Task: estimate the M08-SO result for CaSiCl6 in R-3.
Answer: theoretical Eg^dir 7.856 eV

Q: What does r2SCANh give for Bi3GaS3Te3 in Pm?
A: The theoretical Eg^dir is 1.322 eV and the median optical transition energy is 3.603 eV.

Task: estimate the r2SCAN-L result for Sn2Pb3S2Se3 in R3m.
Answer: theoretical Eg^dir 0.232 eV

Task: estimate the PBE0 result for RbNaGeF6 in P312.
Answer: theoretical Eg^dir 9.210 eV

Task: estimate the HSE06 result for KGeP in P63mc.
Answer: theoretical Eg^dir 1.550 eV

Q: What does HSE06 give for Pb2KCuS2F2 in P-4m2 (on the lattice of Pb2AgCuS2F2)?
A: The theoretical Eg^dir is 2.935 eV.

Task: estimate the HSE06 result for the magnesium hafnium nitride MgHfN2 in P3m1 (-0.5% biaxial strain in the (11-20) plane).
Answer: theoretical Eg^dir 4.440 eV, strain energy 0.761 meV per atom and ⟨σ∥⟩ (tension positive) -1.981 GPa

Q: What does r2SCAN+D3(BJ) give for SiHBr3 in P63 (at 8 GPa)?
A: The theoretical Eg^dir is 4.523 eV.

Task: estimate the r²SCAN result for zinc monosulfide (ZnS) in P63mc (at 5 GPa).
Answer: theoretical Eg^dir 2.992 eV
Experimentally, ZnS (β, F-43m) at ambient pressure has a band gap of 3.6 eV (0 K).

Q: What does HSE06 give for Al7N3P3As in Imm2?
A: The theoretical Eg^dir is 1.058 eV.

Task: estimate the PBEsol result for a sheet of stannous selenide (SnSe).
Answer: theoretical Eg^dir 0.666 eV

Task: estimate the sX-LDA result for Na8Mo2N4SO3 in P1 (at 7.5 GPa).
Answer: theoretical Eg^dir 3.255 eV

Task: estimate the LDA result for Sr2ScO3F in P4/nmm.
Answer: theoretical Eg^dir 3.679 eV

Task: estimate the LDA result for ordered Ba0.5Ca0.5O in P4/mmm.
Answer: theoretical Eg^dir 1.707 eV

Q: What does HSE06 give for LiTaIrAl intermetallic in F-43m?
A: The theoretical Eg^dir is 2.077 eV and the orientationally averaged effective hole mass (harmonic average) is 0.306 m₀.

Task: estimate the r²SCAN result for CaZnGe2O6 in R-3.
Answer: theoretical Eg^dir 3.956 eV